{"formula": "amorphous In2O3", "case": "O atom (bonded to 3 In; 2.32 Å from the defect) at an O vacancy holding two H (charge +2; as one H on metal and a hydroxyl; the missing O was bonded to 4 In; nearest metals In at 2.1 Å, In at 2.1 Å, In at 2.4 Å, In at 2.6 Å and In at 3.5 Å)", "xc": "LAK on r2SCAN geometries", "remark": "such values missed their lab check; a learned potential made the glass", "oxygen-17 quadrupolar coupling C_Q [MHz]": 4.95}
{"formula": "a-Ga-Zn-O (cation ratio Ga:Zn = 5:1)", "case": "O atom (bonded to 3 Ga at 1.85 to 2.06 Å) (the lower in coupling of 2 such), non-defective cell, melt-quench realization 6", "xc": "HSE06 on r2SCAN geometries", "remark": "such values missed their lab check; a learned potential made the glass", "oxygen-17 quadrupolar coupling C_Q [MHz]": 4.64}
{"formula": "a-In-Ga-O (cation ratio In:Ga = 1:5)", "case": "O atom (neighbours Ga at 1.87 Å (which has 5 O), Ga at 1.97 Å (4 O), In at 2.03 Å (6 O); 3.56 Å from the defect) at an O vacancy (charge 0; the missing O was bonded to 4 Ga; nearest metals Ga at 1.9 Å, Ga at 1.9 Å, Ga at 2.4 Å, Ga at 2.8 Å and Ga at 3.1 Å)", "xc": "r2SCAN meta-GGA", "remark": "such values missed their lab check; a learned potential made the glass; includes a lasting rearrangement of the glass", "oxygen-17 quadrupolar coupling C_Q [MHz]": 4.61, "EFG asymmetry parameter η": 0.52}
{"formula": "a-In-Zn-O (cation ratio In:Zn = 2:1)", "case": "O atom (bonded to 4 In; 3.17 Å from the defect) at an O vacancy (charge 0; the missing O was bonded to 3 In; nearest metals In at 1.6 Å, In at 2.0 Å, In at 2.1 Å, Zn at 3.6 Å and Zn at 3.6 Å)", "xc": "HSE06 on r2SCAN geometries", "remark": "such values missed their lab check; a learned potential made the glass; the sign means little, as η is near 1", "oxygen-17 quadrupolar coupling C_Q [MHz]": 1.89}
{"formula": "a-In-Ga-O (cation ratio In:Ga = 3:1)", "case": "O atom (bonded to 2 In and 1 Ga at 1.95 to 2.09 Å), non-defective cell, melt-quench realization 8", "xc": "r2SCAN meta-GGA", "remark": "such values missed their lab check; a learned potential made the glass", "oxygen-17 quadrupolar coupling C_Q [MHz]": 4.00, "EFG asymmetry parameter η": 0.16}
{"formula": "a-Ga-Zn-O (cation ratio Ga:Zn = 2:1)", "case": "O atom (bonded to 2 Ga and 1 Zn; 2.85 Å from the defect) at interstitial H (charge -1; as a hydroxyl; nearest metals Ga at 2.5 Å, Zn at 2.5 Å, Zn at 2.5 Å, Ga at 3.0 Å and Ga at 3.0 Å)", "xc": "r2SCAN meta-GGA", "remark": "such values missed their lab check; a learned potential made the glass; metals trap two of the electrons; includes a lasting rearrangement of the glass", "oxygen-17 quadrupolar coupling C_Q [MHz]": 4.97, "EFG asymmetry parameter η": 0.61}
{"formula": "amorphous In-Zn oxide (In:Zn = 5:1)", "case": "O atom (bonded to 4 In; 3.58 Å from the defect) at interstitial H (charge -1; as a hydroxyl; nearest metals Zn at 2.4 Å, Zn at 2.4 Å, Zn at 2.5 Å, In at 2.5 Å and In at 3.1 Å)", "xc": "LAK on r2SCAN geometries", "remark": "such values missed their lab check; a learned potential made the glass; metals trap two of the electrons, and in HSE06 such forms are almost never as stable as charge +1; includes a lasting rearrangement of the glass", "oxygen-17 quadrupolar coupling C_Q [MHz]": -2.29}
{"formula": "a-Ga-Zn-O (cation ratio Ga:Zn = 1:1)", "case": "O atom (bonded to 1 Ga and 2 Zn; 3.72 Å from the defect) at an O vacancy holding one H (charge -1; as H on metal; the missing O was bonded to 1 Ga and 3 Zn; nearest metals Zn at 1.7 Å, Ga at 1.7 Å, Zn at 1.8 Å, Zn at 2.1 Å and Zn at 3.7 Å)", "xc": "LAK on r2SCAN geometries", "remark": "such values missed their lab check; a learned potential made the glass; it may ionize in a larger cell; metals trap two of the electrons", "oxygen-17 quadrupolar coupling C_Q [MHz]": 5.67}
{"formula": "amorphous In-Ga oxide (In:Ga = 1:2)", "case": "O atom (bonded to 2 In and 1 Ga; 2.61 Å from the defect) at an O vacancy with one H 4.3 Å away (charge +1; as H on metal; the missing O was bonded to 1 In and 2 Ga; the metals nearest to the vacant site are Ga at 1.9 Å, In at 2.0 Å, Ga at 2.3 Å, In at 2.9 Å and Ga at 3.5 Å)", "xc": "LAK on r2SCAN geometries", "remark": "such values missed their lab check; a learned potential made the glass", "oxygen-17 quadrupolar coupling C_Q [MHz]": 3.97}
{"formula": "amorphous In-Ga-Zn oxide (In:Ga:Zn = 5:1:6)", "case": "O atom (bonded to 1 In, 1 Ga and 2 Zn; to 1 Ga and 2 Zn without the defect; 3.52 Å from the defect) at interstitial H (charge -1; as H on metal; nearest metals In at 1.9 Å, In at 2.1 Å, Zn at 2.7 Å, Zn at 2.9 Å and In at 3.1 Å)", "xc": "HSE06 on r2SCAN geometries", "remark": "such values missed their lab check; a learned potential made the glass; usually not the lowest form at this charge; the sign means little, as η is near 1", "oxygen-17 quadrupolar coupling C_Q [MHz]": -1.61}
{"formula": "amorphous In-Zn oxide (In:Zn = 1:2)", "case": "O atom (bonded to 1 In and 2 Zn; 3.81 Å from the defect) at an O vacancy (charge +2; the missing O was bonded to 2 In and 2 Zn; nearest metals In at 2.2 Å, Zn at 2.2 Å, In at 2.3 Å, Zn at 2.8 Å and Zn at 3.4 Å)", "xc": "LAK on r2SCAN geometries", "remark": "such values missed their lab check; a learned potential made the glass", "oxygen-17 quadrupolar coupling C_Q [MHz]": 4.16}
{"formula": "amorphous Ga2O3", "case": "O atom (bonded to 3 Ga; 2.87 Å from the defect) at an O vacancy holding two H (charge 0; as two H on metals; the missing O was bonded to 3 Ga; nearest metals Ga at 1.7 Å, Ga at 2.1 Å, Ga at 2.9 Å, Ga at 3.2 Å and Ga at 3.5 Å)", "xc": "HSE06 on r2SCAN geometries", "remark": "such values missed their lab check; a learned potential made the glass", "oxygen-17 quadrupolar coupling C_Q [MHz]": 6.52}
{"formula": "a-In–Ga–Zn–O with cation ratio In:Ga:Zn = 5:1:3", "case": "O atom (bonded to 4 In; 2.78 Å from the defect) (the lower in coupling of 2 such) at an O vacancy (charge 0; the missing O was bonded to 4 In; nearest metals In at 1.8 Å, In at 1.9 Å, In at 1.9 Å, In at 3.6 Å and In at 3.7 Å)", "xc": "LAK on r2SCAN geometries", "remark": "such values missed their lab check; a learned potential made the glass", "oxygen-17 quadrupolar coupling C_Q [MHz]": -2.47}
{"formula": "a-In–Ga–Zn–O with cation ratio In:Ga:Zn = 1:3:6", "case": "O atom (bonded to 2 In and 2 Zn at 1.90 to 2.33 Å), non-defective cell, melt-quench realization 8", "xc": "HSE06 on r2SCAN geometries", "remark": "such values missed their lab check; a learned potential made the glass", "oxygen-17 quadrupolar coupling C_Q [MHz]": -2.99}
{"formula": "a-In–Ga–Zn–O with cation ratio In:Ga:Zn = 3:1:1", "case": "O atom (bonded to 4 In at 2.13 to 2.31 Å), non-defective cell, melt-quench realization 8", "xc": "r2SCAN meta-GGA", "remark": "such values missed their lab check; a learned potential made the glass", "oxygen-17 quadrupolar coupling C_Q [MHz]": -3.00, "EFG asymmetry parameter η": 0.78}
{"formula": "a-Ga-Zn-O (cation ratio Ga:Zn = 1:5)", "case": "O atom (bonded to 4 Zn; 2.75 Å from the defect) at interstitial H (charge -1; as a hydroxyl; nearest metals Zn at 2.3 Å, Zn at 2.4 Å, Zn at 2.6 Å, Ga at 2.6 Å and Zn at 2.6 Å)", "xc": "r2SCAN meta-GGA", "remark": "such values missed their lab check; a learned potential made the glass; metals trap two of the electrons, and in HSE06 such forms are almost never as stable as charge +1; includes a lasting rearrangement of the glass", "oxygen-17 quadrupolar coupling C_Q [MHz]": -1.62, "EFG asymmetry parameter η": 0.54}